DFT results

Crystal & Space group & System & Method & Remark & Result \\
\hline
the gas-phase reaction Si(CH3)3(N(CH3)2) + Si(OH)(OSiH3)3 → Si(CH3)3(OSi(OSiH3)3) + HN(CH3)2 & - & second reactant: a molecular model of a lone silanol; surface modeled: silica & PW6B95-D3(BJ)//ωB97X-D3(BJ) & not checked against measurements & heat of reaction ΔH at 298 K -80.3 kJ mol⁻¹ \\
MgO & Fm-3m & interstitial As, in the growth that favours it most, with chemical potentials relative to the elements of 0 eV for As & r²SCAN with HSE06 band edges & a lower state may be missing; not checked against measurements & defect formation energy at the valence band maximum (q = +2) 4.84 eV; defect formation energy at the valence band maximum (q = +1) 8.03 eV; defect formation energy at the valence band maximum (q = 0) 12.06 eV; defect formation energy at the valence band maximum (q = -1) 15.98 eV; defect formation energy at the valence band maximum (q = -2) 22.20 eV \\
Mo(NH$_2$)Cl$_4$_ads + H_ads → Mo(NH$_2$)Cl$_3$_ads + HCl_ads on Mo$_2$N(001) (β phase, Mo/N-terminated) & - & - & harmonic transition-state theory on RPBE//rev-vdW-DF2 & only an estimate, as no saddle converged & log10 of the site-normalized forward rate constant in s⁻¹ at unit coverages, 200 °C -3.9; log10 of the site-normalized forward rate constant in s⁻¹ at unit coverages, 300 °C -0.8; log10 of the site-normalized forward rate constant in s⁻¹ at unit coverages, 400 °C 1.4; log10 of the backward rate constant in site⁻¹ s⁻¹ at 300 °C and unit coverages 9.2 \\
B2 NiAl & Pm-3m & Pd on Al's site & RPBE & not checked against measurements & relaxation volume 2.7 Å3; strain derivative of the formation energy under tensile biaxial strain in the (001) plane -17 meV/%; strain derivative of the defect formation energy under uniaxial tension along [100] -5 meV/% \\
Si$_{32}$P$_4$O$_{74}$ supercell representing PSG with Si/P = 8 & - & one H2O molecule, TS geometry, bottleneck site of one supercell, within a ring formed by 7 Si, 2 P and 9 O atoms, centred 2.13 Å from the closest atom of the undistorted network, shortest contact H···O = 1.72 Å & r²SCAN+rVV10 & the glass is a bond-switching model & highest harmonic frequency from the guest-only partial Hessian 3840 1/cm; 2nd highest harmonic vibrational wavenumber of the guest in the rigid glass 3460 1/cm; harmonic wavenumber ν̃ of the 3rd highest guest mode in a rigid glass matrix 1600 1/cm; 4th largest harmonic wavenumber of the guest species with the host immobilized 770 1/cm; 5th largest harmonic wavenumber of the guest species with the host immobilized 450 1/cm; 6th largest harmonic wavenumber of the guest species with the host immobilized 370 1/cm \\
the gas-phase reaction CH3CH2OH + Si(O)(OSiH3)3 → CH2CH2OH + Si(OH)(OSiH3)3 & - & second reactant: a molecular model of a non-bridging oxygen, which is an Si-O radical; surface modeled: silica & transition-state theory with Eckart tunneling on ωB97M-V//ωB97X-D3(BJ) & not checked against measurements; overstated, as the saddle lies below the reactants & decadic logarithm of the fraction of reactive collisions in the infinite-pressure limit at 100 °C -4.9; decadic logarithm of the fraction of reactive collisions in the infinite-pressure limit at 200 °C -5.4; decadic logarithm of the fraction of reactive collisions in the infinite-pressure limit at 300 °C -5.6; decadic logarithm of the fraction of reactive collisions in the infinite-pressure limit at 400 °C -5.8 \\
amorphous SiO2 with 4.1 OH per nm² & - & reaction Ru(chd)(CO)3 → Ru(chd)(CO)2* + CO (Ru(chd)(CO)3 = tricarbonyl(1,3-cyclohexadiene)ruthenium) at a full inhibitor layer of (dimethylamino)trimethylsilane (bound by SiMe3(NMe2) + H* → SiC3H9* + C2H7N; 2.8 per nm²), less one molecule per cell,, 1.45 nm² cell & rev-vdW-DF2//r²SCAN+rVV10 & not checked against measurements; one patch of a glass that a learned potential made; the slab has a lower form & ΔE$_{TS}$ (vs. separated reactants) 1.14 eV; E$_a$ from the adsorbed state 1.71 eV; ΔE$_{TS}$, inhibited minus uninhibited surface, each at its best site 0.15 eV \\
low-density amorphous InGaZnO$_4$ (5.24 g/cm³) & - & Zn atom (bonded to 5 O; to 4 O without the defect; 2.72 Å from the defect) at interstitial H (charge +1; as a hydroxyl; nearest metals Ga at 2.5 Å, Zn at 2.7 Å, In at 2.9 Å, Ga at 3.0 Å and In at 3.0 Å) & LAK on r²SCAN geometries & such values missed their lab check; a learned potential made the glass; the sign means little, as η is near 1 & C_Q (e²qQ/h) of ⁶⁷Zn -40.1 MHz \\
CH$_3$CCCCH$_3$/CoSi$_2$(110) with mixed Co/Si termination & - & - & rev-vdW-DF2 & - & minimum adsorbate–surface C–Si distance 1.92 Å; minimum adsorbate–surface C–Co distance 1.93 Å; longest C-C bond length in the adsorbate 1.52 Å \\
atomic H adsorbed on chlorinated rutile TiO2(110), with 2.6 terminal Cl and 2.6 bridging Cl per nm² & - & surface concentration 0.87E14 cm-2 & r²SCAN+rVV10 & a self-trapped state could be lower; the gap nearly closes, so it's sensitive to the cell and method & adsorbate charge state from Bader charge analysis (net charge, electron gain negative) 0.63 e; vacuum energy level shift on adsorption -0.35 eV; size of the Hirshfeld-partitioned spin moment on the adsorbed species 0.00 μ_B \\
gaseous Sr(C5Me5)2 & - & name: bis(pentamethylcyclopentadienyl)strontium & ωB97M-V//ωB97X-D3(BJ) & not checked against measurements & vertical ionization energy 6.82 eV; IE_ad 6.39 eV; vertical electron affinity EA_v 0.02 eV \\
gaseous VOBr2⁺ & - & singlet, cation of: dibromooxovanadium & ωB97X-D3(BJ) & - & harmonic frequency 1 of 6 (lowest to highest) 92 1/cm; harmonic frequency 2 of 6 (lowest to highest) 197 1/cm; harmonic frequency 3 of 6 (lowest to highest) 246 1/cm; harmonic frequency 4 of 6 (lowest to highest) 380 1/cm; harmonic frequency 5 of 6 (lowest to highest) 484 1/cm; harmonic frequency 6 of 6 (lowest to highest) 1220 1/cm \\
Ru(10-15) with adsorbed CH$_3$C(CH$_2$)C(C)CH$_2$ & - & - & rev-vdW-DF2 & - & minimum adsorbate–surface C–Ru distance 2.04 Å; longest C-C bond length in the adsorbate 1.50 Å \\
zinc oxide (ZnO) & - & C on the Zn site, off-centre C configuration, q = +2, n$_{def}$ = 1 × 10^20 cm^-3, phonon–electron scattering omitted, directional avg. & r²SCAN + T-matrix and Boltzmann transport & this method missed its lab check on dopants that give free carriers; rough, as an atom is too loosely held to be harmonic & LTC at 300 K with the defect modelled solely by its mass difference ΔM 42.7 W/m·K \\
fluorine substituting for oxygen in amorphous indium gallium zinc oxide (In:Ga:Zn = 1:1:4) & - & Fermi energy set to the CBM, with respect to ½F$_2$ and ½O$_2$ & HSE06 hybrid DFT & a learned potential made the glass; not checked against measurements & site-to-site standard deviation of the formation energy in charge state +1 0.30 eV \\
Al7BN8 & Cm & Hf on B's site, an ordered alloy, in the growth that favours it most, with chemical potentials relative to the elements of -1.79 eV for Hf and -0.71 eV for B & r²SCAN with HSE06 band edges + a polaron self-interaction correction & the host itself is unstable; the chemical potentials are unsure; not converged with the cell's size; not checked against measurements & defect formation energy at the valence band maximum (q = 0) 0.02 eV \\
gas-phase dissociation Si(OtBu)⁺ → Si + OtBu⁺ (rearranged) & - & - & ωB97M-V//ωB97X-D3(BJ) & not checked against measurements & fragmentation energy at 0 K 4.77 eV \\
gas-phase electron-impact dissociative ionization e + TaF$_3$(NH$_2$) → TaF$_2$(NH$_2$)⁺ + F + 2e & - & - & CCSD(T)//ωB97X-D3(BJ) & not checked against measurements & thermochemical reaction threshold ΔE(0 K) 12.87 eV \\
a-In-Zn-O (cation ratio In:Zn = 1:3) & - & Zn atom (bonded to 4 O; 3.21 Å from the defect) at interstitial H (charge -1; as H on metal; nearest metals Zn at 1.6 Å, Zn at 1.9 Å, In at 2.9 Å, Zn at 3.0 Å and Zn at 3.0 Å) & r2SCAN meta-GGA & not checked against measurements; a learned potential made the glass; usually not the lowest form at this charge; without the cell's charged background, about 0.2 eV higher per unit of positive charge; with the core hole its sign may differ & Zn 1s BE shift (initial state only) vs. mean Zn BE of the defect-free film 0.25 eV; change in the atom's initial-state Zn 1s binding energy on introducing the defect -0.05 eV \\
bare RuAl(110) & - & surface Ru atom (bonded to 6 Al and 4 Ru, and to I of the adsorbate; 0.1 Å above the adsorbate-free surface's top heavy atom; one of 2 alike) beside intact adsorbed HI, coverage 1.00 per nm² & PBEsol ΔSCF on r²SCAN+rVV10 geometries & its lab check passed, but had no case like this; at best metastable, as a reacted form is lower & Ru 3d5/2 binding energy shift relative to the substrate peak -0.02 eV \\
Al$_3$Ru$_2$ & I4/mmm & bound Cl–vacancy pair, with the vacancy on the Ru site,, 4 Ru and 5 Al neighbouring Cl, after migration of one Al from its own sublattice to that of Ru & r2SCAN meta-GGA & - & shortest chlorine-ruthenium distance 2.33 Å; shortest chlorine-aluminum distance 2.70 Å; Cl offset from the closest perfect-lattice Al position (a vacancy) 0.22 Å \\
wurtzite-structure Al$_{0.67}$Sc$_{0.33}$N containing 4.17 at.% zinc and 4.17 at.% silicon relative to total cations & - & zero stress, one Al$_{28}$Sc$_{16}$Si$_2$Zn$_2$N$_{48}$ special quasirandom structure (SQS) & r²SCAN+rVV10 & - & effective coordination number (ECN) of Zn 3.9; d$_{mean}$(Zn), bond length 2.030 Å; effective coordination number (ECN) of N 3.7; d$_{mean}$(N), bond length 1.939 Å \\
Pt in place of one Si atom 2.7 Å below the Si-terminated hexagonal MoSi2(10-11) surface & - & - & RPBE on rescaled rev-vdW-DF2 geometries & the same calculation in rev-vdW-DF2 missed its lab check on pure metals & E$_f$(Pt_Si) with respect to solid Pt and Si 0.86 eV; solute segregation energy (zero at the corresponding site 4.5 Å deep, negative where this site is more stable) -0.40 eV \\
polar dissociation of an isolated IrBr(CO) molecule to Ir(CO)⁺ and Br⁻ by electron impact & - & - & CCSD(T)//ωB97X-D3(BJ) & not checked against measurements & thermochemical reaction threshold ΔE(0 K) 8.18 eV \\
bare Ag(111) & - & ordered monolayer of the phosphonic acid C4H11O3P (R-PO(OH)2 → RPO3H* + ½ H2, R = butyl), 3.97 molecules per nm², 2 per cell & optB88-vdW on rev-vdW-DF2 geometries & not checked against measurements; noisy by about 0.05 eV & work function of the bare surface 4.81 eV \\
amorphous In-Ga-Zn-O (In:Ga:Zn = 1:3:6) & - & O atom (bonded to 1 Ga and 3 Zn; 3.18 Å from the defect) at an O vacancy holding one H (charge -1; as H on metal; the missing O was bonded to 1 Ga and 3 Zn; nearest metals Ga at 1.7 Å, Zn at 2.0 Å, Zn at 2.7 Å, Zn at 3.1 Å and Zn at 3.2 Å) & HSE06 on r²SCAN geometries & such values missed their lab check; a learned potential made the glass; it may ionize in a larger cell; metals trap two of the electrons, and in HSE06 such forms are almost never as stable as charge +1 & electric quadrupole coupling constant C_Q of the O-17 nucleus -2.65 MHz \\
aqueous oxidation of the Si-P bond of SiH2(OH)-PH2 (a cluster model of phosphorus-doped silicon) by H2O2 & - & 1 M etchant, 3 extra explicit solvent waters, competing path to the lowest found, oxidation in multiple steps & r²SCAN-D4/SMD//B3LYP-D4 & this method missed its lab check & Gibbs free energy barrier at 25 °C (largest rise from the reactants or any preceding minimum) 64.9 kJ mol⁻¹ \\
orthorhombic palladium monosilicide & - & single-crystalline, (010) top surface, in-plane current with I ⟂ [100], specularity parameter p = 0 at all surfaces & r²SCAN + a Boltzmann size-effect model & not checked against measurements; its bulk resistivity comes from a calculation that missed its lab check & square-wire resistivity at 295 K and 5 nm linewidth 35.8 μΩ·cm; square-wire resistivity at 295 K and 10 nm linewidth 26.9 μΩ·cm; square-wire resistivity at 295 K and 20 nm linewidth 21.9 μΩ·cm \\
monolayer α-In$_2$Se$_3$ & - & with -1% strain applied biaxially, polarization flipped uniformly at constant lattice parameters & r²SCAN+rVV10 & not checked against measurements; rough & barrier out of a deeper well on the path 42 meV per 5-atom cell \\
an isolated pair of neutral Ca and W atoms & - & lowest electronic state found, relative to the separate atoms & scalar-relativistic Hartree-Fock & not checked against measurements; lacks spin-orbit coupling, which matters here & interatomic potential at 1 Å 149.2 eV; interatomic potential at 1.1 Å 97.84 eV; interatomic potential at 1.2 Å 66.07 eV; interatomic potential at 1.3 Å 45.15 eV; interatomic potential at 1.4 Å 30.96 eV; interatomic potential at 1.5 Å 21.53 eV \\
H in the Σ5 (001) twist grain boundary of FCC Cu & - & 1 solute atom per 0.64 nm² & RPBE & only its sign in r2SCAN was checked against measurements & Rice-Wang ΔW$_{sep}$ per solute, most favorable free-surface site on either side of the fracture (< 0 embrittling) -0.43 eV \\
rutile tin dioxide & P4$_2$/mnm & In on the Sn site, ground-state structure at each charge state q & HSE06 hybrid DFT & the supercell may bias an open shell's anisotropy; not checked against measurements & formation energy sensitivity to equibiaxial tensile strain in the (001) plane for the defect with charge 0, ∂E$_{form}$/∂ε -85 meV/%; strain coefficient of the formation energy for uniaxial stress along [100], tension positive, charge state q = 0 -18 meV/% \\